DFT results

Cu(dmap)2 adsorbed on Al/Cu-terminated θ-CuAl2(101), dmap: 1-dimethylamino-2-propoxide by rev-vdW-DF2 (remark: a bond is so stretched that an adsorbate may be little more than its pieces; some starts fell apart, so it may be short-lived) → shortest bond from adsorbate Cu to surface Cu 2.39 Å, shortest bond from adsorbate Cu to surface Al 2.50 Å, shortest bond from adsorbate O to surface Al 1.77 Å, shortest bond from adsorbate O to surface Cu 2.16 Å, longest C-C bond length within the adsorbate 1.53 Å, longest C-O bond length within the adsorbate 1.45 Å
CuCp adsorbed on Al/Cu-terminated η2-CuAl(001) (axes b < c < a) by rev-vdW-DF2 → shortest bond from adsorbate Cu to surface Cu 2.53 Å, shortest bond from adsorbate Cu to surface Al 2.55 Å, longest Cu-C bond length within the adsorbate 2.28 Å, longest C-C bond length within the adsorbate 1.43 Å